| compound | symmetry | functional | result |
|---|---|---|---|
| Os$_{2}$MnAl | Fm-3m, #225 | DFT-r2SCAN | spin polarisation of the current, negative for the minority spin 0.0 %; lowest plasma frequency of any direction 2.94 eV; highest plasma frequency of any direction 2.94 eV; resistivity times mean free path 21.1 10⁻¹⁶ Ω m²; resistivity times mean free path, along the best axis 21.1 10⁻¹⁶ Ω m²; resistivity times mean free path, along the worst axis 21.1 10⁻¹⁶ Ω m² |
| TaPt$_{6}$Sb | P2$_{1}$/m, #11 | DFT-r2SCAN | spin polarisation of the current, negative for the minority spin 0.0 %; lowest plasma frequency of any direction 1.82 eV; highest plasma frequency of any direction 3.82 eV; resistivity times mean free path 22.7 10⁻¹⁶ Ω m²; resistivity times mean free path, along the best axis 12.7 10⁻¹⁶ Ω m²; resistivity times mean free path, along the worst axis 46.0 10⁻¹⁶ Ω m² |
| La2C2H | C2/c | DFT-r2SCAN | spin polarisation of the current, negative for the minority spin 0.0 %; lowest plasma frequency of any direction 1.50 eV; highest plasma frequency of any direction 2.63 eV; resistivity times mean free path 34.9 10⁻¹⁶ Ω m²; resistivity times mean free path, along the best axis 27.1 10⁻¹⁶ Ω m²; resistivity times mean free path, along the worst axis 72.6 10⁻¹⁶ Ω m² |
| NaMnCdGe$_{2}$ | P2$_{1}$/m, #11 | DFT-r2SCAN | spin polarisation of the current, negative for the minority spin 0.0 %; lowest plasma frequency of any direction 0.88 eV; highest plasma frequency of any direction 4.04 eV; resistivity times mean free path 32.9 10⁻¹⁶ Ω m²; resistivity times mean free path, along the best axis 16.6 10⁻¹⁶ Ω m²; resistivity times mean free path, along the worst axis 257.8 10⁻¹⁶ Ω m² |
| La$_{2}$C$_{2}$I | C2/c, #15 | DFT-r2SCAN | spin polarisation of the current, negative for the minority spin 0.0 %; lowest plasma frequency of any direction 0.51 eV; highest plasma frequency of any direction 4.16 eV; resistivity times mean free path 38.2 10⁻¹⁶ Ω m²; resistivity times mean free path, along the best axis 17.0 10⁻¹⁶ Ω m²; resistivity times mean free path, along the worst axis 455.4 10⁻¹⁶ Ω m² |
| NbVAs | P-62m | DFT-r2SCAN | spin polarisation of the current, negative for the minority spin 0.0 %; lowest plasma frequency of any direction 1.64 eV; highest plasma frequency of any direction 2.24 eV; resistivity times mean free path 33.3 10⁻¹⁶ Ω m²; resistivity times mean free path, along the best axis 22.2 10⁻¹⁶ Ω m²; resistivity times mean free path, along the worst axis 44.5 10⁻¹⁶ Ω m² |
| Sr$_{2}$PtGaGe$_{2}$ | Imm2, #44 | r2SCAN+rVV10 | spin polarisation of the current, negative for the minority spin 0.0 %; root-mean-square Fermi velocity 5.92 10⁵ m/s; lowest plasma frequency of any direction 2.92 eV; resistivity times mean free path 20.3 10⁻¹⁶ Ω m²; resistivity times mean free path, along the best axis 15.3 10⁻¹⁶ Ω m²; resistivity times mean free path, along the worst axis 36.4 10⁻¹⁶ Ω m² |
| Nb$_{9}$Pd | Cmmm, #65 | r2SCAN+rVV10 | spin polarisation of the current, negative for the minority spin 0.0 %; root-mean-square Fermi velocity 4.91 10⁵ m/s; lowest plasma frequency of any direction 4.27 eV; resistivity times mean free path 6.6 10⁻¹⁶ Ω m²; resistivity times mean free path, along the best axis 4.3 10⁻¹⁶ Ω m²; resistivity times mean free path, along the worst axis 13.5 10⁻¹⁶ Ω m² |
| LiRuPdGe | Pnma | DFT-r2SCAN | spin polarisation of the current, negative for the minority spin 0.0 %; lowest plasma frequency of any direction 4.26 eV; highest plasma frequency of any direction 4.97 eV; resistivity times mean free path 13.7 10⁻¹⁶ Ω m²; resistivity times mean free path, along the best axis 12.4 10⁻¹⁶ Ω m²; resistivity times mean free path, along the worst axis 14.6 10⁻¹⁶ Ω m² |
| TaNbB$_{4}$ | Cmcm, #63 | DFT-r2SCAN | spin polarisation of the current, negative for the minority spin 0.0 %; lowest plasma frequency of any direction 8.16 eV; highest plasma frequency of any direction 8.26 eV; resistivity times mean free path 6.7 10⁻¹⁶ Ω m²; resistivity times mean free path, along the best axis 6.6 10⁻¹⁶ Ω m²; resistivity times mean free path, along the worst axis 6.8 10⁻¹⁶ Ω m² |
| ZrSiTe | P4/nmm, #129 | r2SCAN+rVV10 | spin polarisation of the current, negative for the minority spin 0.0 %; root-mean-square Fermi velocity 7.03 10⁵ m/s; lowest plasma frequency of any direction 1.37 eV; resistivity times mean free path 31.2 10⁻¹⁶ Ω m²; resistivity times mean free path, along the best axis 22.6 10⁻¹⁶ Ω m²; resistivity times mean free path, along the worst axis 128.2 10⁻¹⁶ Ω m² |
| cubic ReO3 | Pm-3m | DFT-r2SCAN | spin polarisation of the current, negative for the minority spin 0.0 % |